Formula	Space group	Case	Method	Remark	Result
GaN in the B4 (wurtzite) structure	-	(0001) thin film under -1% biaxial strain	HSE06 on r2SCAN+rVV10 geometries	this method missed its lab check	calculated band gap 3.32 eV
gas-phase ligand-exchange reaction SiH$_2$I$_2$ + Al(C$_2$H$_5$)$_3$ → SiHI$_2$CH$_2$CH$_3$ + AlH(C$_2$H$_5$)$_2$	-	-	ωB97M-V//ωB97X-D3(BJ)	not checked against measurements	activation enthalpy at 298 K (from separated reactants, singlet path) 53.1 kJ/mol
cobalt	#194	interstitial B diffusion, ferromagnetic, at the highest saddle for diffusion within the (001) plane, B next to 6 Co	RPBE	-	vibrational energy ħω of B in the fixed host (lower of two modes across the path) 55 meV; vibrational energy ħω of B in the fixed host (higher of two modes across the path) 112 meV
Sr$_2$TiO$_4$ in the Ruddlesden-Popper structure	-	epitaxial (001) film at +0.5% misfit strain, I4/mmm symmetry, axes referred to the undistorted Ruddlesden-Popper cell, a ≤ b	GGA-PBEsol	the same calculation in PBEsol on the r2SCAN+rVV10 structure missed its lab check	optical permittivity along a 5.11; optical permittivity along b 5.11; optical permittivity along c 4.84
an isolated pair of neutral He and N atoms	-	lowest electronic state found, relative to the separate atoms	scalar-relativistic PBE0	not checked against measurements	interaction energy (0.05 Å apart) 3041.6 eV; interaction energy (0.07 Å apart) 1969.5 eV; interaction energy (0.1 Å apart) 1208.5 eV; interaction energy (0.125 Å apart) 874.1 eV; interaction energy (0.15 Å apart) 660.8 eV; interaction energy (0.2 Å apart) 406.8 eV
bare TiN(100)	-	reaction MoF6 → MoF6* (between the inhibitors) at a full inhibitor layer of butanal (bound by butanal → C4H7O* + ½ H2; 5.6 per nm²), less one molecule per cell,, 1.78 nm² cell, gas at 10 Pa	transition-state theory on r2SCAN+rVV10	not checked against measurements; a lower path may exist; from a constrained structure, not a true saddle; the top may be a constrained point on the way into the layer; with estimated vibrations	log10 of the net rate per site in s⁻¹, ignoring competing reactions (250 °C) -13.8; log10 of the net rate per site in s⁻¹, ignoring competing reactions (400 °C) -7.5; log10 of the net rate per site in s⁻¹, ignoring competing reactions (550 °C) -3.4
near-interface Si dangling bond (back bonds: 2 N, 1 O) in Si$_4$O$_5$N$_2$ on Si(001)	-	1.9 Å into the amorphous Si4O5N2 from interface 1, total charge 0, reaction: Si• + H2O → Si-OH + H	RPBE	one path at one site in one model; an end point may not be fully relaxed; the path dips below its start; not checked against measurements	reaction energy (final less initial state) 0.12 eV
decomposition of adsorbed Si(CH$_3$)$_3$(OH) to adsorbed Si(CH$_3$)$_3$ and adsorbed OH on the Mo(110) surface	-	-	optB88-vdW//rev-vdW-DF2	not checked against measurements	reaction energy (each species adsorbed separately) -0.60 eV